Simulation summary

Formula  Symmetry  Case  Functional  DOS within ~0.4 eV of EF [states/eV per atom]  Electron spin polarization in an energy window around EF [%]  max. atomic spin moment ms [Bohr magnetons]
SrCuMnGe2  F222, orthorhombic  ordered, space group I-4m2  HSE06  0.196  43.06  4.017